First-principles data

* Cu2HgSnS4 [I-42m], -1.5% biaxial strain in the (001) plane: r2SCAN meta-GGA (remark: without LO-TO splitting) ω_max(Γ) 348 cm^-1
* tetragonal Pt8Co [I4/mmm, #139], biaxially strained by +0.75% in the (001) plane: DFT (PBEsol) (remark: without LO-TO splitting) ω_max(Γ) 182 cm^-1
* rhombohedral RhNaSSe [R3m, #160]: DFT (PBEsol) (remark: without LO-TO splitting) ω_max(Γ) 297 cm^-1
* tetragonal InZnAgZr [P4mm, #99]: r2SCAN meta-GGA (remark: without LO-TO splitting) ω_max(Γ) 186 cm^-1
* hexagonal Al3Zn [P-6m2, #187]: HISS (remark: without LO-TO splitting) ω_max(Γ) 288 cm^-1
* monoclinic MgSbO2F [P21/m, #11], uniaxial strain ∥ [001]: +2%: r2SCAN+rVV10 (remark: without LO-TO splitting) ω_max(Γ) 682 cm^-1
* tetragonal PbZrY [P4/nmm, #129]: r2SCAN meta-GGA (remark: without LO-TO splitting) ω_max(Γ) 210 cm^-1
* monoclinic W4Zn3CdO16 [P2, #3], biaxially strained by +1% in the (100) plane: DFT (PBEsol) (remark: without LO-TO splitting) ω_max(Γ) 876 cm^-1
* rhombohedral ZnHgCd2Se4 [R3m, #160]: Stillinger-Weber (force field) (remark: without LO-TO splitting) ω_max(Γ) 312 cm^-1
* rhombohedral In2PAs [R-3m, #166]: DFT (PBEsol) (remark: without LO-TO splitting) ω_max(Γ) 356 cm^-1
* orthorhombic Ag2GeS2Te [Cmc21, #36], applied [010]–[001] shear of +1.5%: PET-MAD-S 1.6 (machine-learned potential) (remark: without LO-TO splitting) ω_max(Γ) 377 cm^-1
* CaCdAsH [P63mc], +1% uniaxial strain along [11-20]: r2SCAN+D3(BJ) (remark: without LO-TO splitting) ω_max(Γ) 1381 cm^-1